Formula	Space group	System	Functional	Remark	Result
SrH2PbO2Br2(010)	#8	10.1 Å thick film	sX-LDA	-	ionization energy 6.2 eV
SnGe5Se3Te3	#8	-	DFT-PBEsol	-	formation energy -0.2 eV per atom
Al2Ga2InP5	#8	-	DFT-PBEsol	-	volume 21 Å³ per atom
Ga4Mn5V(110)	#123	8.0 Å thick film	DFT-r2SCAN	doubtful	magnetic moment 1.3 μB per atom
Au5Ta	#123	neutral Va_Ta, supercell of 24 atoms, under gold-rich conditions	PET-OMat-S (machine-learned potential)	-	formation energy 1.0 eV
ScTi2Ru3	P4/mmm	Au substituting for Ru (next to 6 Ru and 8 Ti), 1 in 12	PET-OMat-S (machine-learned potential)	-	substitution energy 0.8 eV
TiMnSc2O6	#146	Ag_Mn, 1/4 substitution	DFT-r2SCAN	-	net spin moment of the cell 14 μB; largest spin moment on one atom 3.984 μB
Cr3W	#225	-	PBEsol+SOC	-	density of states within about 0.2 eV of the Fermi level 0.671 states/eV per atom
InPd7Sb2(100)	#139	6.0 Å thick film	DFT-HSE06	-	density of states within about 0.2 eV of the Fermi level 0.263 states/eV per atom
In3ZrHf2(010)	#65	13.1 Å thick film	DFT-r2SCAN	-	work function 4.0 eV
Ni2Co4Fe(11-20)	#160	3.7 Å thick film	DFT-r2SCAN	-	density of states within about 0.2 eV of the Fermi level 0.794 states/eV per atom; spin polarisation near the Fermi level -69.40 %; largest spin moment on one atom 3.230 μB
HgSbTeI	Cm	-	DFT-PBEsol	doubtful	electron effective mass 0.21 electron masses
InCuSiTe4	#82	Cd_In, 1/5 substitution	DFT-r2SCAN	-	lattice constant a 6.226 Å; lattice constant c 11.38 Å; mean distance from the doped site to its 4 nearest neighbours 2.824 Å; change in volume per atom -0.442 %
Ra2TeF2	#139	-	DFT-HSE06	-	calculated band gap 3.3 eV
Zn3Ta(0001)	#194	11.1 Å thick film	DFT-PBEsol	-	density of states within about 0.2 eV of the Fermi level 0.652 states/eV per atom
2H-WTe2	-	Al_W, 1/8 substitution	MACE-MPA-0 (machine-learned potential)	doubtful: it includes the strain energy of another functional's geometry	substitution energy 0.7 eV
Pd2CaPAs	#107	Si_As, 1/9 substitution	DFT-PBEsol	-	substitution energy -0.4 eV
CuAl2Se4	P-42m	Sb substituting for Se, 1 in 16	DFT (LDA)	-	substitution energy 1.4 eV
Bi6S11I	C2/m	close pair	MS-PBEl	doubtful: it includes the strain energy of another functional's geometry	interaction energy of the pair (negative for attraction) -1.980 eV
CaRb2Cl2I2(100)	#139	8.0 Å thick film	DFT-HSE06	-	mean distance to the nearest neighbour 3.067 Å; distance between the film's outermost nuclei 5.415 Å; shortest distance between two atoms 2.656 Å
Co2FeS4	#141	neutral Va_Co, 28-atom supercell, elemental reference states	DFT (LDA)	doubtful: it includes the strain energy of another functional's geometry	formation energy 1.9 eV
ScSnTe	P4/nmm	In substituting for Sc, 1 in 8	DFT-r2SCAN	-	substitution energy 3.2 eV
Y5Cu4Ga	P4/mmm	(110) surface, 4.9 Å film	r2SCAN+D3(BJ)	-	work function 3.2 eV
Ni3Pd4Co(11-20)	#156	3.9 Å thick film	PET-OMat-S (machine-learned potential)	-	surface energy 1.7 J/m²